Simulation summary

r2SCAN+rVV10 predicts that Mg₄BaGeAs₂ (space group R3̄m) has a D_calc of 3.84 g/cm³, a decomposition energy (negative if stable) of -1 meV per atom and an E_coh of 3.31 eV atom⁻¹.
r2SCAN+D3 predicts that β-VLi₃O₄ has a D_calc of 2.75 g/cm³ and a decomposition energy (negative if stable) of -149 meV per atom.
r2SCAN+rVV10 predicts that CdBi₂S₄ (space group C2/m) has a D_calc of 6.41 g/cm³, a decomposition energy (negative if stable) of -2 meV per atom and an E_coh of 3.23 eV atom⁻¹.
r2SCAN gives 3R-CaGe2 (space group R-3m) a D_calc of 4.29 g/cm³, a decomposition energy (negative if stable) of -56 meV per atom, an E_coh of 3.84 eV atom⁻¹ and a total density of states (TDOS) at E_F of 0.15 per eV per atom.
r2SCAN gives Cu₉Cs₁₀Br₆Cl₁₄ (space group P1̄) a D_calc of 3.41 g/cm³, a decomposition energy (negative if stable) of 33 meV per atom and an E_coh of 3.14 eV atom⁻¹.
r2SCAN gives Li₄GeO₅ (space group P2₁) a D_calc of 2.94 g/cm³, a decomposition energy (negative if stable) of 109 meV per atom and an E_coh of 4.27 eV atom⁻¹.
r2SCAN gives Mg₄Se₃ (space group P4̄3m) a D_calc of 2.97 g/cm³, a decomposition energy (negative if stable) of 226 meV per atom and an E_coh of 3.10 eV atom⁻¹.
r2SCAN predicts that LaSiP₃ (space group P1) has a D_calc of 3.96 g/cm³, a decomposition energy (negative if stable) of 49 meV per atom, an E_coh of 4.58 eV atom⁻¹ and a total density of states (TDOS) at E_F of 0.10 per eV per atom.
r2SCAN+rVV10 gives CsNiWBr6 (space group F-43m) a D_calc of 5.14 g/cm³, a decomposition energy (negative if stable) of 292 meV per atom and an E_coh of 3.24 eV atom⁻¹.
r2SCAN+rVV10 predicts that cerussite (PbCO3) (space group Pnma) has a D_calc of 6.73 g/cm³ and an E_coh of 5.40 eV atom⁻¹. As measured, it has a density of 6.51 g/cm³ (cerussite) and a cohesive energy of 2358.3 kJ/mol (standard enthalpy of atomisation at 298 K).
r2SCAN+rVV10 gives CrK₄AsP₂ (space group I4/m) a D_calc of 2.63 g/cm³, an E_coh of 2.66 eV atom⁻¹ and a total density of states (TDOS) at E_F of 0.499 per eV per atom.
r2SCAN predicts that U2CoOs (space group C2) has a D_calc of 17.93 g/cm³, an E_coh of 6.05 eV atom⁻¹ and a total density of states (TDOS) at E_F of 0.92 per eV per atom.
PBE gives LiH (space group P63/mmc) a D_calc of 0.71 g/cm³ and an E_coh of 2.33 eV atom⁻¹. As measured, LiH (Fm-3m) has a density of 0.764 g/cm³ and a cohesive energy of 112.5 kcal/mol, or 2.439 eV per atom (298 K).
r2SCAN gives Zn₁₇Y₂ (space group R3̄m) a D_calc of 7.29 g/cm³, a decomposition energy (negative if stable) of -22 meV per atom, an E_coh of 2.03 eV atom⁻¹ and a total density of states (TDOS) at E_F of 0.21 per eV per atom.
r2SCAN+rVV10 gives 2H-NbLiSe₂ a D_calc of 5.94 g/cm³, a decomposition energy (negative if stable) of -75 meV per atom and an E_coh of 4.69 eV atom⁻¹.
r2SCAN+rVV10 predicts that BaPb2O3 (space group Cm) has a D_calc of 8.60 g/cm³ and an E_coh of 4.54 eV atom⁻¹.